First-principles data

PdBi2O4 (P4/ncc) by perturbation theory (r²SCAN) => ε∞ used in AMSET 6.6
InScTe3 (R3m), temperature: 600, bands: hse06, carriers: electrons, doping: 19 by perturbation theory (r²SCAN) => ε∞ used in AMSET 9.7
GaZnAgS3 (I-42d), temperature: 600, bands: hse06, carriers: electrons, doping: 19 by perturbation theory (r²SCAN) => ε∞ used in AMSET 6.0
AlIn3P4 (I-42m), temperature: 900, bands: hse06, carriers: holes, doping: 19 by perturbation theory (r²SCAN) => ε∞ used in AMSET 8.9
GaMg2SbO6 (R3) by perturbation theory (r²SCAN) => ε∞ used in AMSET 3.7
AgLaOTe (P4/nmm) by perturbation theory (r²SCAN) => ε∞ used in AMSET 7.5
SnMgAsP (Cc), temperature: 600, bands: hse06, carriers: electrons, doping: 19 by perturbation theory (r²SCAN) => ε∞ used in AMSET 8.8
Ga4Se3S (P63mc) by perturbation theory (r²SCAN) => ε∞ used in AMSET 6.6